formula  symmetry  functional  mean atomic volume [A^3/atom]
LiTaO2  P6_3/mmc  DFT (PBEsol)  9.4
NiWS4  P2/c  r2SCAN meta-GGA  16.6